Calculated properties

LiH$_{2}$N in #113 was studied in PBE+D3, where its ΔE relative to I-4 equals 11.15 meV atom⁻¹.

Within PBEsol+D3, ZnGa$_{2}$S$_{4}$ in #111 (remark: doubtful: it includes the strain energy of another functional's geometry) is found to have a ΔE relative to I-4 of 6.38 meV atom⁻¹.